crystal & symmetry & theory & result \\
\hline
InAuSr$_{2}$ & P2$_{1}$/m, monoclinic & r2SCAN & interband ε2 (3 eV) 3.6; interband ε2 (5 eV) 5.3 \\
GaLaSb$_{2}$ & C222$_{1}$, orthorhombic & r²SCAN+rVV10 & interband ε2 (0.5 eV) 28; interband ε2 (0.75 eV) 30; interband ε2 (1 eV) 22; interband ε2 (1.25 eV) 15; interband ε2 (1.5 eV) 16; interband ε2 (2 eV) 16 \\